Computed values

According to DFT (r2SCAN), BiNi3S2 (space group I4/mmm) has a density of 7.63 g/cm^3, a decomposition energy (negative if stable) of 167 meV/atom, a cohesion energy of 3.89 eV/atom and a density of states at the Fermi energy of 0.60 per eV per atom.
According to hybrid DFT (HSE06), cesium scandium telluride (CsScTe3) (space group Cmcm) has a theoretical energy band gap of 0.41 eV.
According to r²SCAN+rVV10, Cs2TlPo6 (space group I4/mmm) has an atomic volume of 44.5 Å3/atom.
At the isotropic Eliashberg theory in PBEsol level, NaCl-type lanthanum monoxide shows a superconducting Tc within the isotropic approximation to Eliashberg theory of 2.8 K.
According to DFT (r2SCAN), lanthanum sulfide bromide (space group P21/c) has a density of 4.61 g/cm^3, a decomposition energy (negative if stable) of -15 meV/atom and a cohesion energy of 5.19 eV/atom. In the lab, LaSBr (CeSI type, orthorhombic, Pbca) shows a density of 4.72 g/cm³ (X-ray density).
According to time-dependent r²SCAN, hexagonal barium titanium sulfide (space group P63/mmc) has a position of the main maximum of −Im(1/ε) in TD-DFT of 23.2 eV.
At the r²SCAN+D4 level, bulk Janus 2H-molybdenum sulfide selenide shows a density of 5.91 g/cm^3 and a decomposition energy (negative if stable) of 5 meV/atom.
At the DFT (r2SCAN) level, delta-TaN (space group Fm-3m) shows a spectral width of the hyperbolic region of 0.00 eV, a chroma C* of 2, a lightness index L* of 96, a redness (a*) of 2, a plasma energy (minimum over polarisation directions) of 10.99 eV and a solar absorptance αs (flat surface) of 7 %.
At the HSE06, of the electrons alone, at long wavelengths level, elpasolite Rb2KInF6 shows an optical birefringence of 0.000 and an index of refraction of 1.400.
At the DFT (r2SCAN) level, gadolinium titanium hydride (GdTi3H8) (space group Pm-3m) shows a highest magnetic moment on any atom of 6.82 μ_B and a modulus of the electron spin polarization P(EF) of 48 %.
At the DFT (PBEsol) level, rubidium rhodium phosphide (RbRhP) (space group P4/nmm) shows an electrical resistivity of a square nanowire 8 nm wide at room temperature of 35.8 μΩ·cm.
According to DFT (r2SCAN), hafnium titanium carbide (Hf5Ti2C) (space group P-3m1) has an atomic volume of 18.9 Å3/atom.
According to DFT (PBE), the Li-Ir-Ga compound LiIr2Ga (space group Fm-3m) has a minimum directional plasma frequency of 8.00 eV, a largest principal value of the plasma frequency tensor of 8.00 eV, an rms electron velocity at the Fermi level of 6.22 10⁵ m/s, a resistivity × mean free path (ρλ) of 5.6 10⁻¹⁶ Ω m², a best-axis ρλ product of 5.6 10⁻¹⁶ Ω m² and a ρλ along the worst axis of 5.6 10⁻¹⁶ Ω m².
According to DFT (r2SCAN), LaMo2Si2B (space group P4/mmm) has an atomic volume of 17.0 Å3/atom.
At the r²SCAN+rVV10 level, Be2Ru(CN)6 (space group Immm) (remark: without LO-TO splitting) shows a highest phonon wavenumber at q = 0 (without LO–TO splitting) of 2269 1/cm.
At the DFT (PBEsol) level, copper(II) selenide (space group P4/nmm) shows an electrical resistivity of a square nanowire 8 nm wide at room temperature of 34.4 μΩ·cm.
According to r²SCAN+D4, ordered GaSe0.5S0.5 (space group Pnma) has a density of 4.47 g/cm^3 and a decomposition energy (negative if stable) of 6 meV/atom.
At the an independent-particle absorption spectrum (r²SCAN+rVV10, shifted to HSE06's gap) level, Zn4SbBr5 (space group Pmm2) shows a refractive-index anisotropy at 589 nm of 0.032, a real refractive index (589 nm) of 2.25 and a theoretical absorption onset offset E_onset − Eg of 1.88 eV.
At the time-dependent LDA level, RaSCl6 (space group R-3m) shows a position of the main maximum of −Im(1/ε) in TD-DFT of 23.3 eV.
According to DFT (PBEsol), NaAsS2 (space group Fdd2) has a density of 3.20 g/cm^3. Experimentally, NaAsS2 (monoclinic, P21/c) has a density of 2.86 g/cm³ (directly measured density).
According to r²SCAN+rVV10, the Ba-Hg-Cd-Bi compound Ba2HgCd2Bi3 (space group Cmcm) has a minimum directional plasma frequency of 0.67 eV, a largest intraband plasma frequency of 4.21 eV, an rms electron velocity at the Fermi level of 6.81 10⁵ m/s, a resistivity × mean free path (ρλ) of 39.1 10⁻¹⁶ Ω m², a best-axis ρλ product of 25.3 10⁻¹⁶ Ω m² and a ρλ along the worst axis of 444.8 10⁻¹⁶ Ω m².
According to hybrid DFT (HSE06), Hf3O4F4 (space group Cmmm) has an atomic volume of 13.6 Å3/atom.
At the PET-MAD, harmonic (on a structure that the potential relaxed and DFT didn't) level, Rb2BaBiH (space group P4/mmm) (element: Ba) shows a frequency of the softest zone-centre optic mode with a machine-learning interatomic potential (negative when imaginary) of 33 1/cm, a highest zone-centre mode wavenumber from an ML force field neglecting LO/TO splitting of 788 1/cm, a lowest cell-doubling zone-boundary phonon frequency (MLIP, imaginary modes shown as negative) of -10 1/cm, a MLIP minimum phonon frequency ω_min (negative if imaginary, otherwise 0) of -10 1/cm and a phonon ω_max (MLIP) of 877 1/cm.
At the r²SCAN+rVV10 level, Cs3Ge2I2Cl5 (space group I4/mmm) shows a theoretical energy band gap of 1.47 eV.